Calculated properties

Si, (Pt$_{\mathrm{Si}}$ + Ga$_{\mathrm{Si}}$) complex, spin magnetic moments of 0 and 1 μB in charge states +1 and 0, respectively by DFT (r2SCAN) (remark: from an extrapolated curve; such barriers missed their lab check, and real ones can be far lower) => classical capture barrier from the configuration-coordinate curves (electron capture at charge +1) 1.17 eV
GaN, (V$_{\mathrm{Ga}}$ + Sn$_{\mathrm{Ga}}$) complex, spin magnetic moments of 1 and 0 μB in charge states -1 and -2, respectively by DFT (r2SCAN) (remark: from an extrapolated curve; such barriers missed their lab check, and real ones can be far lower) => classical capture barrier from the configuration-coordinate curves (hole capture at charge -2) 1.12 eV
monoclinic ZrO$_2$ (space group P2$_1$/c), Si$_{\mathrm{Zr}}$, net magnetization 1 μB (q = +1), 0 μB (q = 0), metastable geometry for q = +1 by DD-r2SCAN (remark: such barriers missed their lab check, and real ones can be far lower) => classical capture barrier from the configuration-coordinate curves (electron capture at charge +1) 1.61 eV
zinc blende SiGe, Mn$_{\mathrm{Si}}$, atomically ordered alloy, net magnetization 3 μB/cell (q = 0), 4 μB/cell (q = -1) by DD-r2SCAN (remark: may be a broken-symmetry spin state; from an extrapolated curve; such barriers missed their lab check, and real ones can be far lower) => classical capture barrier from the configuration-coordinate curves (electron capture at charge 0) 1.34 eV
4H-SiC (space group P6$_3$mc), B$_{\mathrm{C}}$, at the k site of C, total magnetic moment 2 μ_B for q = +1 and 1 μ_B for q = 0 by hybrid DFT (HSE06) (remark: the carrier changes its orbital on the way; such barriers missed their lab check, and real ones can be far lower) => classical capture barrier from the configuration-coordinate curves (hole capture at charge 0) 0.04 eV, Marcus capture barrier (hole capture at charge 0) 0.04 eV
quartz (SiO$_2$) (space group P3$_2$21), (H$_{\mathrm{i}}$ + F$_{\mathrm{i}}$) complex, spin magnetic moments of 1 and 0 μB in charge states -1 and -2, respectively by hybrid DFT (HSE06) (remark: one charge is never the lowest (negative U); the pair isn't bound at some charges; such barriers missed their lab check, and real ones can be far lower) => classical capture barrier from the configuration-coordinate curves (electron capture at charge -1) 0.00 eV, Marcus capture barrier (electron capture at charge -1) 0.01 eV, Marcus capture barrier (hole capture at charge -2) 1.05 eV
CuAu-I ordered InGaAs2 (space group P-4m2), In on As's site, net spin 1 μB at charge +1 and 0 μB at charge 0 by HISS (remark: such barriers missed their lab check, and real ones can be far lower) => classical capture barrier from the configuration-coordinate curves (electron capture at charge +1) 0.13 eV, Marcus capture barrier (electron capture at charge +1) 0.14 eV, Marcus capture barrier (hole capture at charge 0) 0.00 eV
baddeleyite-type HfO$_2$, N$_{\mathrm{O}}$, O site in a shell of 3 Hf, mean radius 2.08 Å, charge states +1 and 0 with net moments of 0 μB and 1 μB respectively by HISS (remark: one charge is never the lowest (negative U); a lower electronic state was found; one vibration describes it poorly; from an extrapolated curve; such barriers missed their lab check, and real ones can be far lower) => classical capture barrier from the configuration-coordinate curves (electron capture at charge +1) 0.02 eV, Marcus capture barrier (electron capture at charge +1) 0.04 eV